* In2N6Sc3Y (No. 10): r2SCAN+SOC mean atomic volume 12.4 Å³ per atom